Crystal  Case  Method  Remark  Result
bare WC(0001), ending in W  etch step XeF2(g) → F (on 1 W) + XeF (on 3 W) (XeF2 breaking its Xe-F bond), 0.88 nm^2 surface supercell  RPBE//r²SCAN+rVV10  not checked against measurements  reaction energy referenced to the separated reactants -2.21 eV
the reaction MoH2Cp2* → MoH2(cyclo[CCHCHCHCH])(Cp)* + H* on Si-terminated hexagonal MoSi2(10-11)  -  r²SCAN+rVV10//rev-vdW-DF2  this method puts whole depositions too far uphill  energy change of the surface reaction, each species adsorbed on its own -1.73 eV